First-principles data

formula; system; theory; remark; result
a-In–Ga–Zn–O with cation ratio In:Ga:Zn = 4:1:1; Zn atom (bonded to 5 O at 1.89 to 2.18 Å), defect-free, quenched sample 3; r²SCAN with semicore states; "such values missed their lab check; a learned potential made the glass"; ⁶⁷Zn C_Q -15.9 MHz
a-In–Ga–Zn–O with cation ratio In:Ga:Zn = 1:3:6; "Zn atom (neighbours O at 1.93, 1.97 and 2.00 Å; H at 1.67 Å; nearest metal Zn at 2.80 Å; 1.67 Å from the defect) at interstitial H (charge -1; as H on metal; nearest metals Zn at 1.7 Å, In at 1.9 Å, Zn at 2.8 Å, Zn at 2.9 Å and Zn at 3.2 Å)"; HSE06 on r²SCAN geometries; "such values missed their lab check; a learned potential made the glass; usually not the lowest form at this charge; the sign means little, as η is near 1"; "⁶⁷Zn C_Q 13.1 MHz; η_Q 0.97"
a-In–Ga–Zn–O with cation ratio In:Ga:Zn = 1:1:2; "Zn atom (bonded to 4 O; 3.52 Å from the defect) at interstitial H (charge -1; as H on metal; nearest metals Zn at 1.6 Å, Zn at 1.9 Å, Zn at 2.6 Å, Ga at 2.8 Å and Zn at 3.2 Å)"; r2SCAN; "such values missed their lab check; a learned potential made the glass; usually not the lowest form at this charge"; "⁶⁷Zn C_Q 26.3 MHz; η_Q 0.18"
amorphous InGaZnO4 of low density (5.53 g/cm³); "Zn atom (bonded to 4 O; 3.84 Å from the defect) at an O vacancy (charge +2; the missing O was bonded to 2 In and 1 Ga; nearest metals In at 2.1 Å, In at 2.5 Å, Ga at 2.6 Å, Ga at 3.2 Å and Zn at 3.6 Å)"; HSE06 on r²SCAN geometries; "such values missed their lab check; a learned potential made the glass; includes a lasting rearrangement of the glass; the sign means little, as η is near 1"; ⁶⁷Zn C_Q 17.8 MHz
a-In–Ga–Zn–O with cation ratio In:Ga:Zn = 3:1:2; Zn atom (bonded to 4 O at 1.87 to 2.04 Å), defect-free, quenched sample 5; r²SCAN with semicore states; "such values missed their lab check; a learned potential made the glass"; ⁶⁷Zn C_Q 24.6 MHz
amorphous In-Zn-O with In:Zn = 1:3; "Zn atom (bonded to 3 O; to 4 O without the defect; 1.85 Å from the defect) at an O vacancy (charge 0; the missing O was bonded to 2 In and 2 Zn; nearest metals Zn at 1.6 Å, Zn at 1.8 Å, In at 1.9 Å, In at 2.8 Å and Zn at 2.9 Å)"; r2SCAN; "such values missed their lab check; a learned potential made the glass"; "⁶⁷Zn C_Q -19.7 MHz; η_Q 0.30"
a-In–Ga–Zn–O with cation ratio In:Ga:Zn = 1:1:4; "Zn atom (bonded to 4 O; 3.57 Å from the defect) at interstitial H (charge -1; as H on metal; nearest metals Zn at 1.6 Å, Zn at 2.0 Å, Zn at 2.5 Å, Zn at 2.7 Å and Zn at 3.1 Å)"; r2SCAN; "such values missed their lab check; a learned potential made the glass; usually not the lowest form at this charge"; "⁶⁷Zn C_Q 20.9 MHz; η_Q 0.89"
a-In–Ga–Zn–O with cation ratio In:Ga:Zn = 4:2:3; "Zn atom (bonded to 4 O; 3.99 Å from the defect) at interstitial H (charge +1; as a hydroxyl; nearest metals Zn at 2.2 Å, Zn at 2.6 Å, In at 2.6 Å, In at 2.7 Å and In at 2.8 Å)"; HSE06 on r²SCAN geometries; "such values missed their lab check; a learned potential made the glass"; ⁶⁷Zn C_Q -18.6 MHz